Q: What does r2SCAN give for TiRuBi2O8 in Amm2?
A: The E_f is -1.67 eV per atom.

Q: What does MS1 give for BaCuZn2 in R3m?
A: The E_f is -0.18 eV per atom.

Q: What does PBEsol give for ZrTiPd2 in P4/mmm?
A: The E_f is -0.58 eV per atom.

Q: What does LDA give for MgPb2SSe2 in Cmc2_1 (remark: doubtful: it includes the strain energy of another functional's geometry)?
A: The E_f is -0.84 eV per atom.

Q: What does WC give for K2AgAuSe2 in P-6m2?
A: The E_f is -0.65 eV per atom.

Q: What does WC give for Pb4Zn3Te7 in R3m (remark: doubtful: it includes the strain energy of another functional's geometry)?
A: The E_f is -0.24 eV per atom.

Q: What does PBEsol give for Ta3Mn8Mg in P3m1?
A: The E_f is -0.19 eV per atom.

Task: estimate the LDA result for Ba3SrSi2O8 in Amm2 (remark: doubtful: it includes the strain energy of another functional's geometry).
Answer: E_f -3.33 eV per atom

Task: estimate the PBEsol result for LuAuAg in I4mm.
Answer: E_f -0.63 eV per atom

Q: What does PET-OMat-S (machine-learned potential) give for In3Ag2Co2Sb3 in P3m1?
A: The E_f is 0.01 eV per atom.

Q: What does BLYP give for TaIrNi2 in P4/mmm?
A: The E_f is -0.48 eV per atom.

Q: What does LDA give for CaAsP2 in P-1 (remark: doubtful: it includes the strain energy of another functional's geometry)?
A: The E_f is -0.60 eV per atom.

Q: What does r2SCAN give for HfCuSiAs in P4/nmm?
A: The E_f is -0.59 eV per atom.

Q: What does HSE06 give for Ca3NbFe2S9 in P-3m1 (remark: doubtful: it includes the strain energy of another functional's geometry)?
A: The E_f is -0.95 eV per atom.

Task: estimate the PBEsol result for In3Al2P3As2 in Cm.
Answer: E_f -0.32 eV per atom

Task: estimate the PBEsol result for TiCo3Pt5 in Imm2.
Answer: E_f -0.34 eV per atom